Calculated properties

[PBEsol] Zn12CoMg [C2/m], neutral Co antisite on the Zn site (site 2 of 4), 28 atoms/cell: density of states N(E) averaged over approximately E_F ± 0.4 eV = 0.339 states/eV per atom
[SCAN+rVV10] WAl5 [P6322], Mo substituting for W, 1 in 6: density of states N(E) averaged over approximately E_F ± 0.4 eV = 0.195 states/eV per atom